Calculated properties

Within HSE06 on r2SCAN geometries, a Ga atom (bonded to 5 O at 1.85 to 1.99 Å) in amorphous Ga-Zn oxide (Ga:Zn = 1:1) (defect-free, quenched sample 3) (remark: such values missed their lab check; a learned potential made the glass) is found to have a quadrupole coupling C_Q of ⁷¹Ga of -8.5 MHz. Within PBE0-D3(BJ)/SMD//B3LYP-D4 with no outer waters, the aqueous conversion of [Sn(C2H4NO2)(OH)(H2O)] (distorted seesaw, singlet, ligand bound by 1 amine N and 1 carboxyl O) to [Sn(C2H4NO2)(OH)] (trigonal pyramidal, singlet, ligand bound by 1 amine N and 1 carboxyl O) (balanced by liquid water; ligand, in any protonation state: glycinate) (remark: not checked against measurements) is found to have a standard Gibbs energy change at 25 °C of -8.2 kJ/mol. Within optB88-vdW//rev-vdW-DF2, the reaction CH3C(CH)(CH3)NH2* → CH3C(C)(CH3)NH2* + H* on W(110) (remark: not checked against measurements) is found to have a reaction energy (each species adsorbed separately) of -0.69 eV. Within RPBE//rev-vdW-DF2, the CH₃O adsorbate on Mo(110) precovered with ethylcyclopentadienyl at an areal density of 2.3 nm⁻² (1.75 nm² cell) (remark: the same calculation in rev-vdW-DF2 missed its lab check on clean surfaces) is found to have a formation energy (against CH4(g), H2O(g) and H2(g)) of 1.09 eV. The Be-Be pair (BeAl–BeAl) in zinc-blende AlAs (in its lowest form at each charge) was studied in HSEsol (remark: not checked against measurements), where its lowest principal value of the elastic dipole (positive if it expands the crystal) (charge -1, Fermi level at the valence band top) equals -14.3 eV, its middle principal value of the elastic dipole (positive if it expands the crystal) (charge -1, Fermi level at the valence band top) equals -8.6 eV and its highest principal value of the elastic dipole (positive if it expands the crystal) (charge -1, Fermi level at the valence band top) equals -8.3 eV. The reaction WF6 → WF5* + F* (dissociative adsorption) on adsorbate-free monoclinic HfO₂(1̄11) (1.31 nm² cell) was studied in ωB97M-V//r2SCAN+rVV10 (remark: r2SCAN+rVV10 missed its lab check on barriers), where its activation barrier (from the adsorbed state) equals 0.28 eV, its transition-state energy (relative to the separated reactants) equals -2.50 eV and its reverse barrier equals 0.31 eV. Within r2SCAN+rVV10, the reaction Sn(HCOO)2* + 2 F* → Sn vacancy + SnF2(HCOO)2(g) at a top Sn atom (originally bonded to 6 F) on (001) SnF₄ surface (1.65 nm² cell) (remark: not checked against measurements) is found to have a desorption energy of the etch product of 3.91 eV. Within hybrid DFT (HSE06), a V_N–F pair near the SiO₂/GaN heterointerface on the polar faces (5.9 Å into the GaN from interface 2, the N face, (000-1), of GaN against SiO2) (remark: one site in one model; not checked against measurements) is found to have a passivation reaction energy (negative if exothermic) exchanging atoms with F2 molecules (Fermi level at mid-gap of GaN) of -4.23 eV and a passivation reaction energy (negative if exothermic) from HF, releasing 1/2 H2 (Fermi level at mid-gap of GaN) of -1.32 eV. A Zn atom (bonded to 5 O; to 4 O without the defect; 2.41 Å from the defect) at interstitial H (charge -1; as a hydroxyl; nearest metals Zn at 2.4 Å, Zn at 2.6 Å, Ga at 2.7 Å, In at 2.7 Å and In at 3.0 Å) in amorphous In-Ga-Zn oxide (In:Ga:Zn = 3:2:1) was studied in LAK on r2SCAN geometries (remark: such values missed their lab check; a learned potential made the glass; metals trap two of the electrons, and in HSE06 such forms are almost never as stable as charge +1; includes a lasting rearrangement of the glass), where its quadrupole coupling C_Q of ⁶⁷Zn equals 17.0 MHz. Within r2SCAN+rVV10, Sn_4/1T-HfS₂ (monolayer) (lowest flat-lying form) is found to have a shortest Sn-Sn distance within the cluster of 2.99 Å, a shortest distance to a surface S atom of 2.58 Å, a net Bader charge on the cluster of 1.21 e, a net Hirshfeld spin moment on the cluster of 0.0 μB and an adhesion energy against the free cluster frozen in this shape (positive if bound) of 1.79 eV. Within binary-encounter-Bethe (BEB) theory on G0W0 levels//ωB97X-D3(BJ), gaseous BFBr2 (name: dibromofluoroborane) (remark: not checked against measurements) is found to have a total electron-impact ionization cross section at 12 eV of 0.187 Å², a total electron-impact ionization cross section at 15 eV of 1.62 Å², a total electron-impact ionization cross section at 20 eV of 4.05 Å², a total electron-impact ionization cross section at 30 eV of 7.43 Å², a total electron-impact ionization cross section at 50 eV of 10.1 Å² and a total electron-impact ionization cross section at 70 eV of 10.5 Å². Cd on Si's site in 4H-SiC [P63mc] (4H polytype, charge -2, on the Si site with 4 C at 1.88 to 1.89 Å, atom: C with 3 Si at 1.81 Å and 1 Cd at 2.15 Å, 2.2 Å from the defect) was studied in DFT (r2SCAN), where its Bader charge of C (ground state) equals -2.56 e and its change in the Bader charge of C (from the perfect crystal) equals 0.17 e. Within DFT (r2SCAN), an O vacancy (charge 0) in amorphous oxide of In and Zn in the atomic ratio 1:5 (remark: not checked against measurements; a learned potential made the glass; with the core hole its sign may differ; some sites may ionize in a larger cell; some sites include a lasting rearrangement of the glass) is found to have an initial-state O 1s binding-energy shift (averaged over the O within 4 Å of the defect, relative to the same atoms without it, mean over 24 sites) of 0.07 eV, an initial-state O 1s binding-energy shift (averaged over the O within 4 Å of the defect, relative to the same atoms without it, lowest of 24 sites) of -0.04 eV, an initial-state O 1s binding-energy shift (averaged over the O within 4 Å of the defect, relative to the same atoms without it, highest of 24 sites) of 0.23 eV and a scatter (1σ) of the initial-state O 1s binding-energy shift (among 24 sites, each averaged over the O within 4 Å of the defect, relative to the same atoms without it) of 0.07 eV. interstitial Cu at the Σ3 (111)[1-10] symmetric tilt grain boundary in rock-salt TiN (one solute atom per 0.70 nm²) was studied in DFT (PBEsol) (remark: not checked against measurements), where its segregation energy from an interstitial site in bulk TiN (negative if bound) (most stable site) equals -0.11 eV. Within PBE0-D3(BJ)//ωB97X-D3(BJ), the gas-phase ion-pair formation e⁻ + Zr(NHtBu)(OMe)3 → Zr(OMe)3⁻ + NHtBu⁺ (rearranged) + e⁻ (remark: not checked against measurements) is found to have a thermochemical threshold energy at 0 K of 8.61 eV. Within DFT (r2SCAN), an O vacancy with added 2 H near the interface of SiO2 on the polar faces of 4H-SiC (5.0 Å into the amorphous SiO2 from interface 1, the Si face, (0001), of 4H-SiC against SiO2) (remark: one site in one model; not checked against measurements) is found to have a passivation reaction energy (negative if exothermic) exchanging atoms with H2 molecules (Fermi level at mid-gap of 4H-SiC) of -1.47 eV.